kotulskite (PdTe) (P63/mmc) by r²SCAN -> density of states within about 0.2 eV of the Fermi energy 0.491 states/eV per atom, ⟨v_F⟩ 5.917 10⁵ m/s, direction-averaged Drude plasma frequency 5.634 eV, free-carrier plasma energy in the ab plane 5.088 eV, Drude plasma energy ħω_p along the c axis 6.592 eV, (ρλ)_avg over directions 10.45 10⁻¹⁶ Ω m²